First-principles data

r2SCAN meta-GGA predicts that Ni-site Sc at the interface of NiSi<sub>0.5</sub>Ge<sub>0.5</sub>(010) with Si<sub>0.5</sub>Ge<sub>0.5</sub>(001) (1.62×10¹⁴/cm²) (remark: another sort of site lies lower; a lone dopant may differ; an idealized interface; this method failed its lab check) has a segregation energy (from the interior of NiSi0.5Ge0.5) of -1.51 eV and a shift of the electron barrier (doped less clean) of -0.13 eV.

r2SCAN+rVV10 predicts that the cubic InP(110)/tetragonal BaSrTi<sub>2</sub>O<sub>6</sub>(110) [perovskite (100)] interface has a work of separation of 0.75 J/m², a shortest distance across of 2.23 Å and an interface dipole of 0.18 eV.

r2SCAN meta-GGA gives largely disordered CaMg on amorphous HfO2 (remark: a learned potential made the glass) a work function of the parted electrode of 2.962 eV and a unrelaxed work of separation of 2.558 J/m².

r2SCAN+rVV10 predicts that the single-layer SnSe<sub>2</sub>/W(110) interface (remark: the sheet didn't stay whole) has a unrelaxed work of separation of 6.270 J/m², a spacing of 1.935 Å, a work function of the contact of 5.024 eV and a change of vacuum level on adding the sheet of 0.411 eV.

r2SCAN+rVV10 predicts that the tetragonal Ti<sub>2</sub>N(110)/trigonal Er<sub>2</sub>O<sub>2</sub>Se(01-11) interface (remark: this method failed a lab check: work of separation) has a work of separation of 1.83 J/m².

r2SCAN+rVV10 gives the orthorhombic HfSi<sub>2</sub>(021)/hexagonal ZrNi<sub>3</sub>(10-10) interface a work of separation of 3.91 J/m², a shortest distance across of 2.19 Å and a contact potential of -0.02 eV.

r2SCAN+rVV10 gives P4/nmm ZrSiS(001) on Pna21 CdP2(100) (remark: this method failed a lab check: work of separation) a work of separation of 0.40 J/m².

r2SCAN with HSE06 band edges gives F-terminated diamond(110) with an Ag overlayer (remark: this method failed its lab check) an electron barrier of 0.66 eV and a hole barrier of 4.63 eV.

r2SCAN+rVV10 predicts that I4/m CsAgO(110) on Pbcn MgTe2O5(010) has a work of separation of 0.61 J/m², a shortest distance across of 2.00 Å and an interface dipole of -2.65 eV.

r2SCAN+rVV10 predicts that Fd-3m La2Zr2O7(110) on P-43m Cu3VSe4(110) has a work of separation of 0.80 J/m², a shortest distance across of 1.87 Å and an interface dipole of -1.26 eV.

r2SCAN+rVV10 with HSE06 band edges predicts that TiO<sub>2</sub>(110) (P4<sub>2</sub>/mnm)/tetragonal ZrO<sub>2</sub>(100) has a valence offset (film less substrate) of 0.64 eV and a conduction offset (film less substrate) of -1.68 eV.

r2SCAN+rVV10 with HSE06 band edges predicts that hexagonal ZnO(11-20)/tetragonal TmOI(001) (remark: 4f levels left out) has a valence offset (film less substrate) of 0.29 eV and a conduction offset (film less substrate) of -1.20 eV.

r2SCAN with HSE06 band edges predicts that Mo3Au on amorphous Al2O3 (remark: a learned potential made the glass; doubtful) has a hole barrier of 4.121 eV.

r2SCAN meta-GGA gives the a-HfO<sub>2</sub>/crystalline Nb<sub>3</sub>VN<sub>4</sub> interface (remark: a learned potential made the glass) a work function of the parted electrode of 3.022 eV and a unrelaxed work of separation of 1.863 J/m².

r2SCAN+rVV10 predicts that Sc(0001) on LiNbO3(11−20) (lithium niobate structure) has a spacing of 0.75 Å.

r2SCAN+rVV10 predicts that I4/m Hf5Te4(110) on Fm-3m ThN(100) has a work of separation of 1.70 J/m², a shortest distance across of 2.24 Å and a contact potential of 1.05 eV.